When monoclinic tungstia (P21/c) is calculated with HSE06@PBE, the computed energy gap is 2.79 eV. Experimentally, WO3 (P21/c) has a band gap of 2.8 eV (n-type).
We ran DFT (PBE) on barium metatitanate (Amm2) (-1.5% uniaxial deformation along [010]) and found that its computed energy gap is 2.24 eV. Measurements on BaTiO3 (P4mm) find a band gap of 3.2 eV (undoped).
We ran HSE06@PBE on GeSiO4 (P21) (+0.75% shear strain between [001] and [010]) and found that its computed energy gap is 5.91 eV.
When TaNbCo3Cu3 (P-6m2) (+2.4% biaxial strain in the (11-20) plane) is calculated with DFT (LDA), the computed energy gap is 0.00 eV.
We ran HSE06@PBE on 4H-zinc monosulfide (P63mc) ((0001) in-plane biaxial strain of +2.4%) and found that its computed energy gap is 2.94 eV. Experimentally, unstrained ZnS (4H, P63mc) has a band gap of 3.85 eV.
We ran PBEsol+D3 on Sn2S2SeTe (P3m1) (P3m1-ordered, unlike-pair fraction 30%) and found that its computed energy gap is 0.00 eV.
When dicopper tin trisulfide (Cc) ((001) in-plane biaxial strain of -2.4%) is calculated with r2SCAN+D3(BJ) (remark: doubtful: the gap is so narrow that the bands may be crossed or inverted), the computed energy gap is 0.03 eV.
When HfPb4Ge5 (I-4) is calculated with DFT (PBEsol) (remark: doubtful: the gap is so narrow that the bands may be crossed or inverted), the computed energy gap is 0.03 eV.
We ran HSE06@PBE on BaCa2F6 (barium calcium fluoride) (P-3m1) (+1.6% equibiaxial strain in (0001), other strain components zero) and found that its computed energy gap is 8.70 eV.
We ran PW91 on potassium aluminium tetrafluoride (I-4m2) and found that its computed energy gap is 6.49 eV.
We ran HSE06@PBE on W2MoO9 (tungsten molybdenum oxide) (P-3m1) ((0001) in-plane biaxial strain of +3%) and found that its computed energy gap is 1.83 eV.
When CdZnCl4 (C2/m) (+2.4% biaxial strain in the (100) plane) is calculated with HSE06@PBE, the computed energy gap is 4.74 eV.
When tetragonal rutile tin(IV) oxide ((110) in-plane biaxial strain of -2.4%) is calculated with WC, the computed energy gap is 1.00 eV. When unstrained SnO2 (P42/mnm) is measured, the band gap is 3.54 eV.
We ran hybrid DFT (HSE06) on a nanosheet of hafnium silicon telluride and found that its computed energy gap is 0.00 eV.
We ran HSE06@PBE on alpha-cristobalite silicon(IV) oxide (P43212) and found that its computed energy gap is 7.37 eV. Measurements on SiO2 (phase not stated) find a band gap of 9.0 eV (indirect).
When GeSi4C5 (R3m) (in the unit cell of SnSi4C5) is calculated with DFT (LDA), the computed energy gap is 1.24 eV.